Computed values

[PBEsol] HfGeSe (space group P4/nmm): surface energy γ of the lowest-energy face in its most stable termination = 0.39 J/m2, work function Φ for the most stable facet and termination = 4.60 eV
[r2SCAN+rVV10] Ni5SbTe2 (space group No. 139): surface energy γ of the lowest-energy face in its most stable termination = 0.26 J/m2, work function Φ for the most stable facet and termination = 4.38 eV
[r2SCAN+rVV10] CNb2S MAX phase: surface energy γ of the lowest-energy face in its most stable termination = 0.69 J/m2, work function Φ for the most stable facet and termination = 5.80 eV
[r²SCAN] HfSb (space group P213): surface energy γ of the lowest-energy face in its most stable termination = 1.10 J/m2
[LDA] La3Te2S (space group P-3m1): surface energy γ of the lowest-energy face in its most stable termination = 0.60 J/m2, work function Φ for the most stable facet and termination = 2.96 eV
[r²SCAN] 413 MAX phase AlN3Ti4: surface energy γ of the lowest-energy face in its most stable termination = 1.92 J/m2, work function Φ for the most stable facet and termination = 3.48 eV
[r²SCAN] AsS4Sc6 (space group No. 63): surface energy γ of the lowest-energy face in its most stable termination = 0.79 J/m2, work function Φ for the most stable facet and termination = 3.00 eV
[r2SCAN+rVV10] Sc2TiPt3 (space group Immm): surface energy γ of the lowest-energy face in its most stable termination = 1.51 J/m2, work function Φ for the most stable facet and termination = 3.74 eV
[r²SCAN] cubic perovskite SrNbO3 (space group Pm-3m): surface energy γ of the lowest-energy face in its most stable termination = 0.67 J/m2, work function Φ for the most stable facet and termination = 2.35 eV
[r²SCAN] Ga2La4Sn5 (space group No. 10): surface energy γ of the lowest-energy face in its most stable termination = 0.67 J/m2
[r²SCAN] Sc3Se2Te2 (space group No. 12): surface energy γ of the lowest-energy face in its most stable termination = 0.32 J/m2, work function Φ for the most stable facet and termination = 3.90 eV
[r²SCAN] GeScTa (space group No. 129): surface energy γ of the lowest-energy face in its most stable termination = 1.12 J/m2, work function Φ for the most stable facet and termination = 2.60 eV
[r²SCAN] AlOSc3 (space group No. 221): surface energy γ of the lowest-energy face in its most stable termination = 1.21 J/m2, work function Φ for the most stable facet and termination = 3.22 eV
[r²SCAN] Ga2HfRh (space group No. 63): surface energy γ of the lowest-energy face in its most stable termination = 1.42 J/m2
[r2SCAN+rVV10] GaS3Sc4 (space group No. 139): surface energy γ of the lowest-energy face in its most stable termination = 0.91 J/m2, work function Φ for the most stable facet and termination = 3.50 eV
[r²SCAN] AsSc2Te (space group No. 166): surface energy γ of the lowest-energy face in its most stable termination = 0.59 J/m2, work function Φ for the most stable facet and termination = 3.47 eV